YNiP in P6$_3$/mmc, #194, r2SCAN structure / r2SCAN / specific Sharvin conductance, (0001) plane: 0.383 ×10¹⁵ S/m² / specific Sharvin conductance, (10$\bar{1}$0) plane: 0.488 ×10¹⁵ S/m² / specific Sharvin conductance, (11$\bar{2}$0) plane: 0.485 ×10¹⁵ S/m² / specific Sharvin conductance, (10$\bar{1}$1) plane: 0.485 ×10¹⁵ S/m²
Pd$_3$Be in Cmcm, #63, r2SCAN structure, axes a < c < b / LAK / specific Sharvin conductance, (001) plane: 0.547 ×10¹⁵ S/m² / specific Sharvin conductance, (100) plane: 0.728 ×10¹⁵ S/m² / specific Sharvin conductance, (010) plane: 0.585 ×10¹⁵ S/m² / specific Sharvin conductance, (110) plane: 0.704 ×10¹⁵ S/m² / specific Sharvin conductance, (101) plane: 0.693 ×10¹⁵ S/m² / specific Sharvin conductance, (011) plane: 0.539 ×10¹⁵ S/m²